## Ti3PbO (Pm-3m)
SevenNet-0 (machine-learned potential) results
VRH shear modulus G: 47.20 GPa
VRH Young's modulus: 130.6 GPa
second-order elastic constant C11: 229.9 GPa
second-order elastic constant C12: 164.3 GPa
second-order elastic constant C44: 60.24 GPa
polycrystalline Poisson's ratio ν (Hill average): 0.383

## Cd7Se5Te2 (R3m)
MACE-MPA-0 (machine-learned potential) results
VRH shear modulus G: 13.14 GPa
VRH Young's modulus: 35.33 GPa
second-order elastic constant C11: 59.96 GPa
second-order elastic constant C12: 29.06 GPa
second-order elastic constant C13: 24.71 GPa
second-order elastic constant C33: 63.85 GPa

## GaAl3P3Bi (R3m)
MACE-MPA-0 (machine-learned potential) results
VRH shear modulus G: 31.27 GPa
VRH Young's modulus: 82.34 GPa
second-order elastic constant C11: 119.0 GPa
second-order elastic constant C12: 51.53 GPa
second-order elastic constant C13: 50.43 GPa
second-order elastic constant C33: 132.3 GPa

## Sn3CGe2 (P-4m2)
MACE-MPA-0 (machine-learned potential) results
VRH shear modulus G: 28.03 GPa
VRH Young's modulus: 74.29 GPa
second-order elastic constant C11: 109.8 GPa
second-order elastic constant C12: 40.11 GPa
second-order elastic constant C13: 58.75 GPa
second-order elastic constant C33: 104.0 GPa